r2SCAN+rVV10 gives a freestanding (111)-oriented monoclinic HfO2 (P21/c) thin film with a thickness of 5 cation layers (2×1 lateral cell, bare surfaces) (remark: not checked against measurements) a diagonal component of the surface stress tensor along the 14.52 Å cell edge (tension positive) of 4.85 N/m, a diagonal component of the surface stress tensor perpendicular to the 14.52 Å lattice vector (tension taken as positive) of 2.10 N/m and a magnitude of the surface shear stress along the 14.52 Å cell edge of 1.45 N/m.